First-principles data

P63/mmc Ta2AlC(0001) on R-3m Ba2NF(0001)
functional: r2SCAN+rVV10 with HSE06 band edges
remark: this method failed a lab check: a barrier's change between two metals on one substrate
n-SBH: 1.24 eV
p-SBH: 0.60 eV

interface between Na and c-BN(110)
functional: r2SCAN with HSE06 band edges
remark: this method failed its lab check
n-SBH: 1.34 eV
p-SBH: 4.44 eV

hexagonal TaB₂(101̄1)/rock-salt NiO(100) junction
functional: r2SCAN+rVV10
d_min (film–substrate): 2.12 angstrom
interface dipole Δ: 0.33 eV

interface between AuGa and AlGaN₂(0001)
functional: r2SCAN with HSE06 band edges
remark: this method failed its lab check
n-SBH: 1.68 eV
p-SBH: 2.50 eV